Computed values

We ran DD-PBE0 on HSE06 geometries on a Zn-on-Ga antisite defect next to a Zn-on-Ga antisite defect in monoclinic indium gallium zinc oxide (P2/m, #10) (Ga and Zn ordered in rows, charge 0, spin 1, about C2h symmetry, nucleus: Zn with 4 O at 1.93 to 2.01 Å, part of the defect, 2.01 Å from the atom with the most spin, mean of 2 alike) (remark: the isotropic part lacks core polarization) and found that its ⁶⁷Zn Fermi contact parameter a is -20.1 MHz and its b(⁶⁷Zn) (hyperfine convention A∥ = a + 2b) is 1.95 MHz.
When the uptake of one C6H8O7 molecule by [MoO2(OH)2(H2O)](aq) to produce [MoO2(C6H7O7)(OH)](aq) with loss of 2 H2O (ligand, in any protonation state: citrate) is calculated with ωB97M-V/C-PCM//B3LYP-D4 with no outer waters (remark: not checked against measurements, and ωB97M-V/SMD's mean absolute error on binding constants is 8.1 log units), the log_10 K (25 °C) is 5.3.
When the reaction HF(g) → F(surface) + 1/2 H2(g) on Cu(110) surface carrying 5.6 adsorbed fluorine atoms per nm², with no termination before adsorption (A = 0.72 nm² per surface cell) is calculated with r2SCAN+rVV10 (remark: this method missed its lab check), the cumulative average reaction energy up to this coverage, starting from zero is -0.62 eV.
We ran r²SCAN on an O atom (bonded to 2 In and 1 Ga; 3.48 Å from the defect) at interstitial H (charge +1; as a hydroxyl; nearest metals Zn at 2.6 Å, In at 2.6 Å, In at 2.6 Å, Zn at 3.0 Å and Ga at 3.0 Å) in a-InGaZnO (In:Ga:Zn = 2:1:1) (remark: not checked against measurements; a learned potential made the glass; without the cell's charged background, about 0.2 eV higher per unit of positive charge; with the core hole its sign may differ) and found that its ΔEB(O 1s, initial state) with respect to the pristine-film O average is 0.00 eV and its initial-state chemical shift of the O 1s XPS binding energy from the same atom's defect-free value is 0.03 eV.